DFT results

Lu2ScGa3O9 (space group P63cm) by HSE06 -> theoretical smallest direct band-gap energy Eg,dir 4.73 eV, theoretical fundamental gap including spin–orbit effects 4.68 eV
Ag2HgSiTe4 (space group Pc) by r2SCAN -> ΔEf -0.15 eV atom⁻¹
Bi3PdGe2Sb3O18 (space group P312) by r2SCAN+rVV10 -> total magnetic moment per atom 0.00 μ_B/atom
ZnNi(BO3)2 (space group R-3) by r2SCAN+U -> modulus of elasticity in shear 91 GPa, Young modulus 234 GPa
NaIO3 (space group R3c) by r2SCAN -> B0 37 GPa
K2CdTiSe4 (space group I-42m) by r2SCANh -> static εr 8.9
Be2PH (space group Pmc21) by TASK -> excess of the minimum direct energy gap over Eg (DFT, TASK functional) 0.09 eV
As2S3 (space group Pnma) by HSE06+D3 -> theoretical Eg 1.77 eV; vs expt.: As2S3 (amorphous): optical gap 2.4 eV (298 K, Tauc gap, approximate, optical absorption)
La3Cu3BiSb3 (11-2) (space group C2) by r2SCAN (remark: may be polar) -> surface energy 0.99 J/m²
Pb3(AsO4)2 (space group P21/c), (100) surface by r2SCAN -> surface energy 0.24 J/m²
Th2CH2 (space group P-3m1) by r2SCAN+D4 -> cell volume per atom 15.8 Å³/atom
PoSe3 (space group P21/m) by optB86b-vdW -> cell volume per atom 28.4 Å³/atom
DyGaSb2 (space group C2221) by r2SCAN+rVV10 -> ΔEf -0.71 eV atom⁻¹
Sr2OCl2 (211) (space group Ibam) by r2SCAN -> surface energy 0.44 J/m²
Li2MgGeTe4 (space group I-4) by r2SCAN+rVV10 with the gap of HSE06, with independent particles -> Im(ñ) of the film at 248 nm 1.56, film refractive index at 248 nm 3.13
ZnSiN2 (space group I-42d), (102) surface by r2SCAN -> surface energy 2.40 J/m²
Na3CaFe2(PO4)3 (space group C2/m) by r2SCAN+U -> B0 93 GPa
CaMgTe2 (space group R-3m) by r2SCAN+rVV10 -> modulus of elasticity in shear 28 GPa, Young modulus 71 GPa
AlVO4 (space group P-1) by r2SCAN -> cell volume per atom 11.8 Å³/atom
Zr3Ru2CuIn3 (space group P-62m), (11-21) surface by r2SCAN -> surface energy 1.50 J/m²
rock-salt ZnO (space group Fm-3m) by HSE06 -> theoretical Eg 2.74 eV; vs expt.: ZnO (P63mc): band gap 3.44 eV (0 K, direct)
In5Ga2N7 (space group P31), temperature: 600, bands: hse06, doping: 19 by Boltzmann transport at a constant relaxation time (r2SCAN's bands fitted to HSE06's, with spin-orbit coupling) -> CRTA Seebeck coefficient α at nh = 10¹⁹ cm⁻³ and T = 600 K 506 μV/K, transport effective mass at a hole density of 10¹⁹ cm⁻³ and 600 K 1.16 mₑ, complexity factor at 600 K under 10¹⁹ cm⁻³ hole doping 3.3, maximum p-type power factor at 600 K (τ = 10 fs) 35.1 μW/(cm K²), peak thermoelectric power factor (PF) for holes along the most favourable axis at 600 K with a constant relaxation time of 10 fs 41.0 μW/(cm K²), p-type power factor anisotropy at 600 K (best-axis peak over worst-axis value at the same doping) 1.3
CuZn2GaSe4 (110) (space group I-4) by r2SCAN -> surface energy 0.54 J/m²
Y5Bi3O12 (space group Im-3m) by HSE06 -> theoretical Eg 3.83 eV
Ca2Rh3In (space group R-3m) by linear response in PBEsol -> λep 0.48
VRuRh6Ir (space group Cmmm) by r2SCAN -> mean interband contribution to Im ε between 800 and 2500 nm 111.2, ⟨σ_abs⟩/V over the 700–1350 nm band for a small sphere in H₂O 1.6 μm² per μm³, ⟨σ_abs⟩/V over the 400–700 nm band for a small sphere in H₂O 6.1 μm² per μm³
Hf2TiC3 (01-12) (space group P-3m1) by r2SCAN -> work function Φ 4.26 eV
Ga4SnS4 (space group Pa-3) by r2SCAN, on the structure from HSEsol, of the electrons alone, at long wavelengths -> r2SCAN refractive index 2.744, r2SCAN birefringence 0.000
Ag3Ge2Si3P6 (space group I-43m), temperature: 900, bands: hse06, carriers: holes, doping: 19 by AMSET without the carriers' screening of phonons (r2SCAN's bands fitted to HSE06's, with spin-orbit coupling) -> POP share of the total hole scattering rate at 900 K (pure crystal) 81 %, inverse hole lifetime due to polar phonons in the impurity-free crystal at 900 K 48.0 per ps, σ (p = 10¹⁹ cm⁻³, 900 K, AMSET) 61 S/cm, AMSET-predicted Seebeck coefficient α at nh = 10¹⁹ cm⁻³ and T = 900 K 497 μV/K
MgRu2O6 (space group P42/mnm) by r2SCAN -> maximum atomic magnetic moment μ_max 1.26 μB, magnetization 0.00 T, energy gain of the FM state over the most stable alternative spin configuration -224 meV per magnetic atom
pyrite-type RuTe2, gap: own, wavelength: 365, period: 100, width: 30, height: 150 by Meep, on r2SCAN -> WGP extinction ratio at 365 nm 52.8 dB, WGP transmittance at 365 nm 57 %
K2Pt2Ge (space group C2221) by phonons alone in r2SCAN, at 300 K -> electron λ_mfp (300 K, r2SCAN) 6.0 nm